We ran DD-RSH-CAM on Sr on In's site in In3AlAs4 [P-43m] (an ordered alloy) and found that its minimum Sr–As interatomic distance in charge state +1 is 2.89 Å, its Sr displacement from the ideal lattice site, charge state +1 is 0.88 Å, its minimum Sr–As interatomic distance in charge state 0 is 2.89 Å, its Sr displacement from the ideal lattice site, charge state 0 is 0.53 Å, its minimum Sr–As interatomic distance in charge state -1 is 2.87 Å and its Sr displacement from the ideal lattice site, charge state -1 is 0.07 Å.